First-principles data

Sn2BiSbSe4S (space group Cm, #8)
functional: DFT (PBEsol)
formation energy: -0.3 eV atom⁻¹

Fe4Co5Al3 (space group Imm2, #44)
functional: DFT (PBEsol)
formation energy: -0.3 eV atom⁻¹

Ni2SnS4 (space group Fd-3m, #227)
functional: r2SCAN+rVV10
formation energy: -0.4 eV atom⁻¹

SiGe3S4 (space group Cm, #8)
functional: r2SCAN+D3(BJ)
formation energy: -0.4 eV atom⁻¹